Simulation summary

Within PBEsol ΔSCF on r²SCAN+rVV10 geometries, a C atom (in C5H12CuNO; bonded to 3 H and C) of the adsorbed product of the step O-H* + Cu(dmap)2 → O-Cu(dmap)* + Hdmap (dmap = 1-dimethylamino-2-propoxo) on α-cristobalite SiO₂ (101) with silanol number α_OH = 4.9 nm⁻² (single silanols) (adsorption density 0.61 nm⁻²) (remark: its lab check passed, but had no case like this; the product may have lower forms) is found to have a C 1s BE (vs. E_vac of the adsorbate-free surface, one-point calibration to experiment) of 290.93 eV.